Heusler Co2MnSb [Fm-3m, #225] | LDA (VWN) (remark: doubtful) | density of states within about 0.2 eV of the Fermi level 0.636 states/eV per atom | spin polarisation near the Fermi level -21.58 %
Ga8Se5S3 [P3m1], -3% biaxial strain in the (0001) plane | HSE06@PBE | theoretical smallest direct gap 2.429 eV
hexagonal NbP2Ta [P-6m2, #187] | r2SCAN meta-GGA | volume 15.9 Å³/atom
rhombohedral Ni3Pd4 [R-3m, #166], (0001) in-plane biaxial strain of +3% | MACE-MPA-0 (machine-learned potential) | volume 14.2 Å³/atom
hexagonal MoN [P-62m, #189] | PBE+SOC | density of states within about 0.2 eV of the Fermi level 0.871 states/eV per atom
trigonal AgAlCu2 [P-3m1, #164] | DFT (PBEsol) | mean Fermi velocity 8.191 10⁵ m/s | shear modulus (Hill average) 44.40 GPa | Young's modulus (Hill average) 119.6 GPa | elastic constant C11 181.0 GPa | elastic constant C12 108.8 GPa | elastic constant C13 88.90 GPa
hexagonal N2TiZr [P-6m2, #187], (0001) in-plane biaxial strain of +1.5% | DFT-LDA | lowest optical phonon at the zone centre (negative if imaginary) 212.5 cm⁻¹
monoclinic Cd4ClIP6 [C2, #5], (010) in-plane biaxial strain of -1.6% | DFT (PBE) | electron effective mass 0.31 m_e
In2GaAlO6 [Cm] | LAK | theoretical smallest direct gap 2.891 eV
cubic O6SnSr2Ti [Fm-3m, #225], +1% axial strain in the [110] direction | PET-OMat-S (machine-learned potential) | volume 13.1 Å³/atom
monoclinic Hf2O10Zr3 [C2/m, #12] | SevenNet-l3i5 (machine-learned potential) | formation energy -3.35 eV/atom
cubic perovskite O3SrTa | DFT (PBE) | theoretical band gap 0.00 eV
B1 CNb | DFT (PBEsol) | density of states within about 0.2 eV of the Fermi level 0.358 states/eV per atom | mean Fermi velocity 8.246 10⁵ m/s | shear modulus (Hill average) 215.3 GPa | Young's modulus (Hill average) 528.3 GPa | elastic constant C11 715.5 GPa | elastic constant C12 125.2 GPa [measured: shear modulus = 182 GPa, Young's modulus = 580 GPa, C11 = 620 GPa (rock salt, single crystal), C12 = 200 GPa (rock salt, single crystal)]
trigonal SSeSi [P3m1, #156], lattice parameters set to GeSSe values | PBE0 | theoretical band gap 2.10 eV
Y2CO [R-3m] | MACE-MPA-0 (machine-learned potential) | volume 15.6 Å³/atom
CrMoO6, nanosheet, +0.5% equibiaxial in-plane strain | rSCAN (remark: doubtful) | electron affinity 7.71 eV
Ba3ZrTi2O9 [Cmm2] | DFT (PBEsol) | theoretical smallest direct gap 2.376 eV
AuFe [R-3m] | DFT (PBE) | theoretical band gap 0.00 eV
cubic BeO [F-43m, #216], (111) in-plane biaxial strain of -1.6% | PBE0@PBE | theoretical band gap 9.37 eV [measured: unstrained BeO (bromellite, P63mc): band gap = 10.2 eV]
cubic AlMn [Pm-3m, #221], lattice parameters set to MnZn values | DFT (PBE) | mean distance to the nearest neighbour 2.620 Å | mean distance from the Al site to its 8 nearest neighbours 2.620 Å
rhombohedral Bi3S3SbTe3 [R3m, #160], +1% axial strain in the [1-100] direction | DFT-LDA | electron effective mass 0.18 m_e
hexagonal perovskite Cl3NiRb | SevenNet-l3i5 (machine-learned potential) | lowest optical phonon at the zone centre (negative if imaginary) 39.55 cm⁻¹
arsenolite (As2O3) [Fd-3m, #227] | DFT-LDA | theoretical band gap 3.86 eV [measured: band gap = 4.0 eV (senarmontite type)]
calcite CCaO3, (0001) in-plane biaxial strain of +0.8% | r2SCAN meta-GGA | electron effective mass 1.77 m_e
monoclinic AlO6RuTi2 [C2/m, #12], under 12 GPa pressure | DFT (PBEsol) | lattice constant a 5.771 Å | lattice constant b 4.885 Å | lattice constant c 7.273 Å | density 5.193 g/cm³ | mean distance to the nearest neighbour 1.854 Å | mean distance from the Ti site to its first shell of neighbours 1.941 Å
PbAl2HfO6 [P4/mmm] | revPBE (remark: doubtful) | hole mass (harmonic mean over directions) 2.275 m_e
tetragonal Co6MoNb [P4/mmm, #123] | PET-OMat-S (machine-learned potential) | formation energy -0.09 eV/atom
orthorhombic HfNTi [Pmn21, #31] | DFT (PBEsol) | density of states at the Fermi level 0.472 states/eV per atom
LaTe2I2, sheet | r2SCAN meta-GGA (remark: doubtful) | electron effective mass 2.27 m_e
orthorhombic CSi [Pmm2, #25], +2.4% biaxial strain parallel to (010), zero out-of-plane strain | r2SCAN meta-GGA (remark: doubtful) | energy relative to the unstrained cell 15.27 meV/atom
tetragonal Ruddlesden-Popper Hf2O7Sr3, under 6 GPa pressure | r2SCAN meta-GGA | volume 14.1 Å³/atom
trigonal Si5Sn [P3m1, #156] | SevenNet-l3i5 (machine-learned potential) | formation energy 0.12 eV/atom